Computed values

- Cd3Sn3SSe5 (space group P3m1, no. 156): DFT (PBE) volume 33 Å³ per atom
- Ga3Li (space group Pm-3m): DFT (r2SCAN) volume 16 Å³ per atom
- InAlO3 (space group Cm): MACE-MPA-0 (machine-learned potential) energy of formation -2.3 eV per atom
- In2GaAl3N6 (space group Cm, no. 8), (001)-plane biaxial strain: -3.6%: DFT (PBE) lattice constant a 11.71 Å, lattice constant b 3.155 Å, lattice constant c 7.966 Å, density 5.402 g/cm³, mean distance to the nearest neighbour 1.926 Å, shortest distance from Ga to its first shell of neighbours 1.950 Å
- SO3 (space group R-3c): DFT (PBE) density 4.104 g/cm³, mean distance to the nearest neighbour 1.700 Å, lattice constant a 4.421 Å, lattice constant c 11.48 Å, mean distance from the S site to its 6 nearest neighbours 1.700 Å [observed: SO3 (γ, Pna21): density 2.29 g/cm³]
- AlTaO4 (space group C2/m, no. 12), +1.5% biaxial strain in (001), no Poisson relaxation: PET-MAD-S 1.6+D3(BJ) (machine-learned potential) energy relative to the unstrained cell 7.392 meV/atom, mean in-plane stress, positive in tension 6.519 GPa
- La2RuAlO6 (space group I4/m, no. 87): DFT (PBEsol) net moment 0.1 μB per atom
- ordered Ga0.8Al0.2P (space group Cm, no. 8), (001)-plane biaxial strain: -1%: DFT (PBEsol) calculated smallest direct gap 1.789 eV